r²SCAN run on IrAlS in Pmn21 finished: computed smallest direct gap = 1.087 eV
HSE12s run on ZnMoN2 in P6_3/mmc, No. 194, -0.75% biaxial strain in the (10-10) plane finished: computed smallest direct gap = 2.444 eV
r²SCANh run on MgSc2O4 in Cmcm, No. 63 finished: computed smallest direct gap = 4.618 eV
PBE0-1/3 run on In3YSb2Se6 in Cm finished: computed smallest direct gap = 2.377 eV
DD-RSH-CAM+SOC run on ordered Mg0.5Cd0.25Hg0.25Se in Pm, No. 6 finished: computed smallest direct gap = 2.176 eV
B3PW91 run on cubic perovskite BaSiO3 finished: computed smallest direct gap = 3.472 eV, modulus of rigidity (Hill average) = 135.9 GPa, modulus of elasticity (Hill average) = 334.1 GPa, elastic stiffness constant C11 = 289.4 GPa, elastic stiffness constant C12 = 163.0 GPa, elastic stiffness constant C44 = 225.6 GPa
HISS+SOC run on ordered Rb2Te0.5Se0.5 in P4/mmm, No. 123 finished: computed smallest direct gap = 2.717 eV
LDA run on lithium niobate-type MgTiO3, -1% uniaxial strain along [0001] finished: computed smallest direct gap = 3.535 eV [expt.: unstrained MgTiO3 (geikielite, R-3): band gap = 3.7 eV]